Simulation summary

According to GGA-PBE, the (100) surface of VTiO₄ [#119] (7.5 Å slab) has a magnetic moment per atom of 0.15 μB/atom.
At the LDA+U level, the (110) surface of FeNaCs₂F₆ [#225] (9.2 Å slab) shows a magnetic moment per atom of 0.50 μB/atom.
At the WC level, the (111) surface of L12 Ni3Fe [Pm-3m] (4.1 Å film) shows a magnetic moment per atom of 1.20 μB/atom.
At the DFT-LDA level, NiFeMn₂ [#123] shows a magnetic moment per atom of 1.68 μB/atom.